formula & symmetry & system & theory & remark & result \\
\hline
platinum (111) surface with adsorbed PF$_3$ & - & 1.29 nm² cell & rev-vdW-DF2 & - & mean energy of adsorption per adsorbed species at 0.8 nm⁻² (more negative = stronger binding, zero = unbound) -1.74 eV; mean energy of adsorption per adsorbed species at 1.6 nm⁻² (more negative = stronger binding, zero = unbound) -1.74 eV; mean energy of adsorption per adsorbed species at 2.3 nm⁻² (more negative = stronger binding, zero = unbound) -1.73 eV; mean energy of adsorption per adsorbed species at 3.1 nm⁻² (more negative = stronger binding, zero = unbound) -1.72 eV; mean energy of adsorption per adsorbed species at 3.9 nm⁻² (more negative = stronger binding, zero = unbound) -1.71 eV; mean energy of adsorption per adsorbed species at 4.7 nm⁻² (more negative = stronger binding, zero = unbound) -1.65 eV \\
gas-phase reaction TiCpEt3 → TiCpHEt2 + C2H4 & - & - & ωB97M-V//PBE0-D3(BJ) & not checked against measurements & ΔrH(298 K) 120.4 kJ/mol; Gibbs free energy of reaction at 298 K and 1 bar 78 kJ/mol; Gibbs free energy of reaction at 500 K and 1 bar 47 kJ/mol; Gibbs free energy of reaction at 700 K and 1 bar 17 kJ/mol \\
monoclinic ZrO2 & P21/c & C on O's site next to a vacancy of O, charge -1, spin 1/2, on the O site with 4 Zr at a mean 2.21 Å and the O site with 3 Zr at a mean 2.09 Å, about C1 symmetry & PBEsol on HSE06 geometries & - & N↑ − N↓ summed over all C atoms 0.05 electrons; N↑ − N↓ summed over all O atoms 0.26 electrons; N↑ − N↓ summed over all Zr atoms 0.69 electrons \\
InGaZnO4 (R3m) with Nb on 11.1% of the In sites (1.4×10²¹ cm⁻³) & - & crystal with Ga and Zn in separate layers, periodic array of neutral dopants, at the undoped r2SCAN lattice, site symmetry m, no spin-orbit coupling & TASK on r2SCAN geometries & not checked against measurements; another form is close in energy, and other methods may prefer it; dopant states pin the Fermi level, so the carrier count is an estimate & change in energy on doping of the lowest component of the split majority-spin conduction band edge -0.052 eV; spectral weight of the lowest majority-spin level of the split conduction band minimum 74 %; doping-induced conduction band edge shift ΔE$_c$ for the second split level from the bottom (majority spin) 0.288 eV; spectral weight of the second-lowest level into which the conduction band edge splits (majority spin) 24 % \\
a free-standing (111) film of 2 cation layers cut from monoclinic (P21/c) HfO2 & - & in-plane lattice relaxed, with areas as cut, bare & r2SCAN+rVV10 & not checked against measurements; the film left that phase as it relaxed, and what it became depends on the search & average bond length of 3-fold coordinated surface O 2.14 Å; average Bader charge of surface O_3c -1.33 e; average bond length of 4-fold coordinated surface O 2.14 Å; average Bader charge of surface O_4c -1.33 e \\
monoclinic gallium oxide & - & pair made of a F substitutional on O and a N substitutional on O, in its lowest form at each charge & DFT-HSE06 & the supercell may bias an open shell's anisotropy; its two charges lie on unlike sites or axes; not checked against measurements & (+1/0) charge transition level above the VBM at -1.5% hydrostatic volume change 1.823 eV; (+1/0) charge transition level above the VBM at +1.5% hydrostatic volume change 1.801 eV; CTL (+1/0) referenced to the valence band edge, -2% in-plane biaxial strain on (001) 1.812 eV; CTL (+1/0) referenced to the valence band edge, +2% in-plane biaxial strain on (001) 1.743 eV; CTL (+1/0) referenced to the valence band edge at -1% strain, uniaxial loading along [100] 1.832 eV; CTL (+1/0) referenced to the valence band edge at +1% strain, uniaxial loading along [100] 1.789 eV \\
cubic IrAl & Pm$\bar{3}$m & Ge_Ir at the (110) APB, with a shift of 1/2[1-11], after sliding sideways from the ideal structure & RPBE on r2SCAN geometries & not checked against measurements & segregation energy at the site closest to the fault plane (negative = bound) -0.966 eV \\
CHCHCHCHCH/Ru(0001) & - & - & optB88-vdW//rev-vdW-DF2 & the same calculation in rev-vdW-DF2 missed its lab check & formation energy with CH$_4$(g) and H$_2$(g) as reference states 3.71 eV \\
cubic GaP (gallium phosphide) & F$\bar{4}$3m & in tension along [111], other stresses relaxed & DFT-r2SCAN & - & initial modulus of elasticity 173 GPa \\
amorphous MoO$_3$ with 4.1 OH/nm² (model of the native oxide on Mo) & - & reaction O-H* + HfCl4 → O-HfCl3* + HCl at a full inhibitor layer of 3-hexyne (bound by hexyne + H* → C6H11*; 2.7 per nm²), less one molecule per cell,, 1.46 nm² cell & HSE06-D3(BJ)//r2SCAN+rVV10 & not checked against measurements; a surface atom is drawn up, over an unknown barrier; from a constrained structure, not a true saddle; one patch of a glass that a learned potential made; the products lie above the transition state & energy of the transition state with respect to the separated reactants -0.69 eV; transition-state energy difference between the inhibited and uninhibited surfaces (inhibited − uninhibited, each at its best site) -0.18 eV \\
diamond-cubic germanium & - & vacancy, net spin 2 μB at charge -2 and 1 μB at charge -3 & DFT-HSE06 & the spin is unsure & mass-weighted structural difference ΔQ = (Σ m$_i$ ΔR_i²)^½ between charge states -2 and -3 2.17 amu^½ Å; largest single-atom relaxation between charge states -2 and -3 0.09 Å \\
gaseous GaH2(OiPr)⁺ & - & doublet, cation of: dihydrido(isopropoxo)gallium & ωB97X-D3(BJ) & - & Ga Hirshfeld charge 0.65 e; q$_{Hirshfeld}$ of each terminal H on the central Ga -0.05 e; q$_{Hirshfeld}$(OiPr) 0.45 e; Hirshfeld spin population on the Ga atom 0.01; Hirshfeld atomic spin population of each lone hydrogen atom on the central gallium 0.01; net spin on the OCH(CH₃)₂ ligand by Hirshfeld partitioning 0.96 \\
bare W(110) & - & O atom (in C2H5O; bonded to C, and to W of the surface) of reacted Si(OEt)4 (split into C6H15O3Si (on W) and C2H5O (on W)), coverage 0.88 per nm² & r2SCAN ΔSCF on r2SCAN+rVV10 geometries & not checked against measurements; other products may be lower & core-level O 1s binding-energy shift (relative to O bonded to C and Si in gaseous Si(OEt)4, after adding the adsorbate-free surface's work function) -1.60 eV; initial-state part of the O 1s shift (relative to O bonded to C and Si in gaseous Si(OEt)4, after adding the adsorbate-free surface's work function) 1.88 eV; final-state (screening) part of the O 1s shift (relative to O bonded to C and Si in gaseous Si(OEt)4, after adding the adsorbate-free surface's work function) -3.48 eV \\
gas-phase reaction Sn(tBu)(NMe2)3 + NH3 → Sn(NH2)(NMe2)3 + isobutane & - & - & ωB97M-V//PBE0-D3(BJ) & not checked against measurements & ΔrH(298 K) -25.3 kJ/mol; Gibbs free energy of reaction at 298 K and 1 bar -34 kJ/mol; Gibbs free energy of reaction at 500 K and 1 bar -40 kJ/mol; Gibbs free energy of reaction at 700 K and 1 bar -47 kJ/mol \\
O-deficient site (V_O) with 2 H added, close to the a-HfO$_2$/a-InGaZn$_4$O$_7$ interface & - & 0.9 Å into the amorphous InGaZn4O7 from interface 2 & DFT-HSE06 & one site in one model; a metastable level; the passivant doesn't stay bonded at the defect; the defect moves or rebonds away from this site; includes a wider rearrangement of the stack; its depth differs with its charge; this method missed its lab check & (+3/+2) charge transition level above the a-InGaZn$_4$O$_7$ VBM 1.20 eV \\
Si$_2$H$_5$⁺ + NiPr$_2$ + 2e⁻ fragmentation channel of gas-phase Si$_2$H$_5$(NiPr$_2$) under electron impact & - & parent molecule: (diisopropylamino)disilane & r2SCAN-D4//ωB97X-D3(BJ) & not checked against measurements & thermodynamic energy threshold E$_{thr}$ at 0 K 11.10 eV \\
gas-phase dissociation BMe(OH2) → B(OH2) + CH3 & - & - & r2SCAN-D4//ωB97X-D3(BJ) & not checked against measurements & bond dissociation energy at 0 K 3.56 eV \\
one Au atom on a suspended 1H-MoS$_2$ monolayer having a single upper-face S vacancy, with 6% biaxial tensile strain & - & - & r2SCAN+rVV10 & this method missed its lab check; the highest hop lies on one face, not in the crossing & relative energy of the permeation transition state (reference: isolated atom) -1.33 eV; relative energy of the pass-through transition state (zero: Au atom in its bulk) 2.48 eV; transition-state energy for passing through the sheet, relative to an adatom on the pristine sheet -0.23 eV \\
an isolated pair of neutral Na and Lu atoms & - & lowest electronic state found, relative to the separate atoms & scalar-relativistic ωB97M-V & not checked against measurements & energy relative to the separated atoms at R = 0.25 Å 7473.2 eV; energy relative to the separated atoms at R = 0.3 Å 4798.0 eV; energy relative to the separated atoms at R = 0.35 Å 3172.8 eV; energy relative to the separated atoms at R = 0.4 Å 2184.4 eV; energy relative to the separated atoms at R = 0.45 Å 1555.6 eV; energy relative to the separated atoms at R = 0.5 Å 1132.1 eV \\
4H-silicon carbide & P6$_3$mc & Au substitutional on Si, 4H polytype, hexagonal (h) Si site, neutral, 3 unpaired electrons, 1e20 defects/cm³, averaged over directions & r2SCAN + T-matrix and Boltzmann transport & this method missed its lab check; leaves out scattering by the defect's spin or reorientation & lattice thermal conductivity at 300 K with a boundary scattering length of 20 nm 25.5 W m⁻¹ K⁻¹; lattice thermal conductivity at 300 K with a boundary scattering length of 100 nm 55.8 W m⁻¹ K⁻¹; lattice thermal conductivity at 300 K with a boundary scattering length of 1000 nm 88.9 W m⁻¹ K⁻¹ \\
5-layer stack of WSe2 in AbA BcB CaC AbA CaC stacking & - & sites lettered from the bottom, anions in capitals & rev-vdW-DF2 & not checked against measurements & perpendicular separation of neighbouring atomic planes across the gap between layers 1 and 2 from the bottom 3.184 Å; perpendicular separation of neighbouring atomic planes across the gap between layers 2 and 3 from the bottom 3.184 Å; perpendicular separation of neighbouring atomic planes across the gap between layers 3 and 4 from the bottom 3.184 Å; perpendicular separation of neighbouring atomic planes across the gap between layers 4 and 5 from the bottom 3.184 Å \\
monoclinic InGaZnO$_4$ (IGZO) & P2/m & pair made of a Sn substitutional on Ga and interstitial O, Ga and Zn ordered in rows, charge 0, spin 1/2, about C1 symmetry, nucleus: In with 6 O at 2.14 to 2.22 Å, 4.04 Å from the atom with the most spin & r2SCAN on HSE06 geometries & this charge is never the stable one & ¹¹⁵In nuclear quadrupole coupling constant 153 MHz; ∫(ρ↑ − ρ↓) dV over the atom's Voronoi cell 0.001 electrons \\
gas-phase dissociative electron attachment e⁻ + Ti(OMe) → Ti⁻ + OCH3 & - & - & PBE0-D3(BJ)//ωB97X-D3(BJ) & not checked against measurements; a ground state's spin is unsure & thermodynamic energy threshold E$_{thr}$ at 0 K 3.74 eV \\
gas-phase electron–RuO$_2$I collision process yielding the RuOI⁺ fragment ion, a neutral O atom and 2 free electrons & - & - & r2SCAN-D4//ωB97X-D3(BJ) & not checked against measurements; a ground state's spin is unsure & thermodynamic energy threshold E$_{thr}$ at 0 K 14.28 eV \\
the gas-phase dissociative ionization e⁻ + SiH3(tBu) → SiH2(tBu) + H⁺ + 2 e⁻ & - & - & ωB97M-V//ωB97X-D3(BJ) & not checked against measurements & thermodynamic energy threshold E$_{thr}$ at 0 K 17.42 eV \\
TiBr$_4$-adsorbed hydroxylated anatase TiO$_2$ (001) surface, 4.7 terminal OH groups/nm² & - & coverage 0.78 per nm², intact & r2SCAN+rVV10 & not checked against measurements; the real surface's reconstruction is left out & adsorption energy (negative if bound) -0.95 eV \\
Ge vacancy (V_Ge) near the interface of a coherent Si$_{0.75}$Ge$_{0.25}$ film on Si(001) & - & 7.6 Å into the Si0.75Ge0.25 from interface 1, at a site bonded to 2 Ge + 2 Si & DFT-HSE06 & one site in one model & total spin magnetic moment (q = +1) 1 μB; minimum Si-Ge distance across the vacancy (q = +1) 3.02 Å; Hirshfeld spin moment of the Ge atom carrying the most spin, charge state +1 0.38 μB \\
gas-phase reaction SnCl3(NiPr2) → SnCl3(NHiPr) + propene & - & - & r2SCAN-D4//PBE0-D3(BJ) & not checked against measurements & ΔrH(298 K) 65.1 kJ/mol \\
aqueous reaction Si(NH$_2$)$_2$F-NHSiH$_3$ + NH$_2$O⁻ (Si–N scission, SiN_x cluster model) & - & 3 further explicit waters, etchant at 1 mol/L, associative path & r2SCAN-D4/SMD//B3LYP-D4 & this method missed its lab check; probably overstates the barrier, as another protonated group would leave first; ωB97M-V's Si-N barriers are far below those from measured etch rates & activation free energy at 25 °C (largest rise from the reactants or any earlier minimum, on or off the pathway) 59.8 kJ/mol; decadic logarithm of the Eyring–Polanyi rate per bond in s⁻¹ at 25 °C with etchant at 1 mol dm⁻³ 2.3 \\
gaseous Co(SiCl3) & - & name: (trichlorosilyl)cobalt & ωB97M-V//ωB97X-D3(BJ) & a ground state's spin is unsure; spin-contaminated & ΔE for anion relaxation from the neutral equilibrium structure -0.08 eV \\
Si$_3$N$_4$(0001) (beta phase) with surface concentrations of 6.0 × 10¹⁴ F/cm² and 6.0 × 10¹⁴ NH/cm² & - & ligand transfer F* + Al(CH3)3 → CH3* + AlF(CH3)2, which hands CH3 to a top Si atom (originally bonded to 3 N and 1 F), 1.50 nm² cell & r2SCAN+rVV10 & not checked against measurements & E$_{ads}$ before reaction (negative = bound) -0.73 eV; ΔE$_r$ from isolated reactants to desorbed products -0.38 eV; reaction energy from the separated reactants to the adsorbed products, before desorption -0.95 eV; desorption energy of the product molecule 0.57 eV \\
GaN (000$\bar{1}$) face covered with adsorbed hydrogen & - & reaction H* + H* → H2(g) (recombinative desorption) at two neighbouring top atoms (N-H and N-H), H on three top atoms in four, 1.05 nm² cell & transition-state theory on r2SCAN+rVV10 & this method missed its lab check on barriers; a lower path may exist; a spin crossing wasn't calculated; an unconfirmed saddle & log10(k/s⁻¹) at 700 °C -11.6; log10(k/s⁻¹) at 900 °C -7.0; log10(k/s⁻¹) at 1100 °C -3.8 \\